{"compound": "RbGeO", "space_group": "I4/mmm", "system": "at 3 GPa", "method": "r2SCAN meta-GGA", "change in volume [%]": -11.43}
{"compound": "orthorhombic RuAg₆Pd₂", "space_group": "Immm", "method": "GAM", "spin polarisation near the Fermi level [%]": -61.24}
{"compound": "monoclinic FeCo₄Cu₈", "space_group": "C2/m", "system": "at 8 GPa", "method": "r2SCAN meta-GGA", "magnetic moment [μB per atom]": 0.8}
{"compound": "Sc6FeSe2", "space_group": "P-62m", "method": "DFT-LDA", "density of states within about 0.2 eV of the Fermi level [states/eV per atom]": 1.098}